Computed values

We ran HSE06-D3(BJ)//r2SCAN+rVV10 on the reaction Co* + 2 Cl* + 2 HCOOH(g) → Co vacancy + Co(HCOO)2(g) + 2 HCl(g) at a top Co atom (originally bonded to 5 Cl) on CoCl$_{2}$(10-14) surface (periodic surface cell, 1.49 nm² in area) (remark: r2SCAN+rVV10 missed its lab check on which materials etch) and found that its net reaction energy per atom removed is 3.44 eV.
We ran rev-vdW-DF2//r2SCAN+rVV10 on the reaction Hf* + 4 Cl* + 4 HI(g) → Hf vacancy + HfI4(g) + 4 HCl(g) at a top Hf atom (originally bonded to 4 O and 3 Cl) on chlorinated monoclinic HfO2(-111), with 9.2 Cl per nm² (1.31 nm² cell) (remark: r2SCAN+rVV10 missed its lab check on which materials etch; includes the strain of a crowded layer; may include a rearrangement of the surface) and found that its net reaction energy per atom removed is 1.38 eV.
When the reaction La* + 3 F* + 3 HCOOH(g) → La vacancy + La(HCOO)3(g) + 3 HF(g) at a top La atom (originally bonded to 9 F) on LaF3(0001) (1.33 nm² cell) is calculated with rev-vdW-DF2//r2SCAN+rVV10 (remark: r2SCAN+rVV10 missed its lab check on which materials etch), the net reaction energy per atom removed is 5.28 eV.
We ran rev-vdW-DF2//r2SCAN+rVV10 on the etch reaction MgCl2(s) + TMEDA(g) → MgCl2(TMEDA)(g) (TMEDA = tetramethylethylenediamine) of solid MgCl$_{2}$ [R-3m] (remark: only r2SCAN+rVV10 has a lab check's verdict) and found that its net reaction energy per atom removed is 0.24 eV.
We ran HSE06-D3(BJ)//r2SCAN+rVV10 on the reaction Y* + 3 F* + HCl(g) → Y vacancy + YF2Cl(g) + HF(g) at a top Y atom (originally bonded to 8 F) on YF$_{3}$(010) surface (periodic surface cell, 1.66 nm² in area) (remark: r2SCAN+rVV10 missed its lab check on which materials etch) and found that its net reaction energy per atom removed is 5.91 eV.
We ran ωB97M-V//r2SCAN+rVV10 on the reaction Ca* + 2 F* + NH3(g) → Ca vacancy + CaF2(NH3)(g) at a top Ca atom (originally bonded to 7 F) on CaF2(111) (1.52 nm² cell) (remark: not checked against measurements) and found that its net reaction energy per atom removed is 5.69 eV.
We ran rev-vdW-DF2//r2SCAN+rVV10 on the reaction Ni* + 2 Cl* + HI(g) → Ni vacancy + NiClI(g) + HCl(g) at a top Ni atom (originally bonded to 5 Cl) on NiCl2(10-14) (1.44 nm² cell) (remark: r2SCAN+rVV10 missed its lab check on which materials etch) and found that its net reaction energy per atom removed is 2.48 eV.
We ran r2SCAN+rVV10 on the reaction Hf* + 4 F* + 3 HNMe2(g) → Hf vacancy + HfF(NMe2)3(g) + 3 HF(g) at a top Hf atom (originally bonded to 6 F) on HfF$_{4}$(100) surface (periodic surface cell, 1.52 nm² in area) (remark: this method missed its lab check on which materials etch) and found that its net reaction energy per atom removed is 7.10 eV.
We ran r2SCAN+rVV10 on the reaction In* + 3 F* + H2(g) → In vacancy + InHF2(g) + HF(g) at a top In atom (originally bonded to 3 O and 3 F) on F-terminated bixbyite In$_{2}$O$_{3}$(111) (3.4 F nm⁻²) (periodic surface cell, 1.78 nm² in area) (remark: this method missed its lab check on which materials etch) and found that its net reaction energy per atom removed is 6.73 eV.
We ran r2SCAN+rVV10 on the reaction Sc* + 3 F* + 2 HCl(g) → Sc vacancy + ScFCl2(g) + 2 HF(g) at a top Sc atom (originally bonded to 6 F) on hexacoordinate site on the (100) face of ScF$_{3}$ (periodic surface cell, 1.62 nm² in area) (remark: this method missed its lab check on which materials etch; includes a rearrangement of the surface; the vacancy's form may be peculiar to r2SCAN+rVV10) and found that its net reaction energy per atom removed is 4.81 eV.
We ran RPBE//r2SCAN+rVV10 on the etch reaction AlF3(s) + CH3CN(g) → AlF3(CH3CN)(g) of solid AlF$_{3}$ [R-3c] (remark: only r2SCAN+rVV10 has a lab check's verdict) and found that its net reaction energy per atom removed is 0.67 eV.
When the reaction Zr* + 4 F* + pyridine(g) → Zr vacancy + ZrF4(py)(g) (py = pyridine) at a top Zr atom (originally bonded to 6 F) on (100)-oriented β-ZrF$_{4}$ surface (periodic surface cell, 1.54 nm² in area) is calculated with ωB97M-V//r2SCAN+rVV10 (remark: not checked against measurements), the net reaction energy per atom removed is 2.37 eV.
When the etch reaction Mo(s) + 3 HCOOH(g) → Mo(HCOO)3(g) + 1.5 H2(g) of bulk Mo [Im-3m] is calculated with RPBE//r2SCAN+rVV10 (remark: only r2SCAN+rVV10 has a lab check's verdict), the net reaction energy per atom removed is 1.00 eV.
When the reaction Al* + 3 HCl(g) + pyridine(g) → Al vacancy holding 3 H + AlCl3(py)(g) (py = pyridine) at a top Al atom (originally bonded to 3 O) on bare (0001) surface of α-Al$_{2}$O$_{3}$ (periodic surface cell, 1.37 nm² in area) is calculated with rev-vdW-DF2//r2SCAN+rVV10 (remark: not checked against measurements), the net reaction energy per atom removed is -2.91 eV.
We ran HSE06-D3(BJ)//r2SCAN+rVV10 on the reaction Zr* + 4 F* + 3 HBr(g) → Zr vacancy + ZrFBr3(g) + 3 HF(g) at a top Zr atom (originally bonded to already come out onto the surface, 6.4 Å from its site, and has 6 F) on fluorinated (-111) surface of monoclinic ZrO$_{2}$ with 18.0 F atoms per nm² (rebuilt surface, 1.33 nm² simulation cell) (remark: r2SCAN+rVV10 missed its lab check on which materials etch; the surface has many rebuilt forms, and lower ones may exist; the surface is metastable, as it has a lower form) and found that its net reaction energy per atom removed is 2.79 eV.
We ran ωB97M-V//r2SCAN+rVV10 on the reaction Hf* + 4 F* + NH3(g) → Hf vacancy + HfF4(NH3)(g) at a top Hf atom (originally bonded to 6 F) on HfF$_{4}$(100) surface (periodic surface cell, 1.52 nm² in area) (remark: not checked against measurements) and found that its net reaction energy per atom removed is 2.57 eV.
When the reaction Ga* + 3 F* + 3 H2O(g) → Ga vacancy + Ga(OH)3(g) + 3 HF(g) at a top Ga atom (originally bonded to 3 F and 2 O) on fluorinated β-Ga$_{2}$O$_{3}$(010) with 11.6 F/nm² (periodic surface cell, 1.37 nm² in area) is calculated with r2SCAN+rVV10 (remark: this method missed its lab check on which materials etch; the surface is metastable, as it has a lower form), the net reaction energy per atom removed is 5.65 eV.
When the reaction Al* + 3 F* + 3 SiCl4(g) → Al vacancy + AlCl3(g) + 3 SiFCl3(g) at a top Al atom (originally bonded to 4 F and 2 O) on amorphous AlOF (in a rebuilt form of the surface, 1.39 nm² cell) is calculated with r2SCAN+rVV10 (remark: this method missed its lab check on which materials etch; one site of one small amorphous model), the net reaction energy per atom removed is 4.63 eV.
We ran ωB97M-V//r2SCAN+rVV10 on the reaction Li* + F* + SiCl4(g) → Li vacancy + LiCl(g) + SiFCl3(g) at a top Li atom (originally bonded to 5 F) on LiF(100) surface (periodic surface cell, 1.18 nm² in area) (remark: r2SCAN+rVV10 missed its lab check on which materials etch) and found that its net reaction energy per atom removed is 3.17 eV.
We ran RPBE//r2SCAN+rVV10 on the reaction Ti* + 4 F* + 4 Hacac(g) → Ti vacancy + Ti(acac)4(g) + 4 HF(g) at a top Ti atom (originally bonded to 4 O and 2 F) on anatase TiO$_{2}$(101) fluorinated to 10.3 F per nm² (periodic surface cell, 1.16 nm² in area) (remark: r2SCAN+rVV10 missed its lab check on which materials etch) and found that its net reaction energy per atom removed is 4.43 eV.
When the reaction Zn* + 2 Cl* + 2 CH4(g) → Zn vacancy + Zn(CH3)2(g) + 2 HCl(g) at a top Zn atom (originally bonded to 4 Cl) on ZnCl$_{2}$(100) (δ polymorph) (periodic surface cell, 1.82 nm² in area) is calculated with rev-vdW-DF2//r2SCAN+rVV10 (remark: r2SCAN+rVV10 missed its lab check on which materials etch), the net reaction energy per atom removed is 5.12 eV.
When the reaction Sn* + 4 F* + CH3OH(g) → Sn vacancy + SnF3(OCH3)(g) + HF(g) at a top Sn atom (originally bonded to 6 F) on SnF4(001) (1.65 nm² cell) is calculated with RPBE//r2SCAN+rVV10 (remark: r2SCAN+rVV10 missed its lab check on which materials etch), the net reaction energy per atom removed is 1.72 eV.
When the etch reaction LaCl3(s) + HI(g) → LaCl2I(g) + HCl(g) of bulk LaCl3 [P63/m] is calculated with r2SCAN+rVV10, the net reaction energy per atom removed is 3.51 eV.
We ran rev-vdW-DF2//r2SCAN+rVV10 on the reaction Cu* + 2 Cl* + 2 CH4(g) → Cu vacancy + Cu(CH3)2(g) + 2 HCl(g) at a top Cu atom (originally bonded to 4 Cl) on CuCl$_{2}$(001) surface (periodic surface cell, 1.67 nm² in area) (remark: r2SCAN+rVV10 missed its lab check on which materials etch; a lower magnetic state may exist; its electronic state is in doubt) and found that its net reaction energy per atom removed is 5.70 eV.
We ran r2SCAN+rVV10 on the reaction Rh* + HCOOH(g) → Rh(HCOO)(g) + 0.5 H2(g) at the added Rh atom (originally bonded to 3 Rh) on Rh(111) with an adatom (1.55 nm² cell) (remark: not checked against measurements; r2SCAN+rVV10's magnetism here may be an artefact) and found that its net reaction energy per atom removed is 3.07 eV.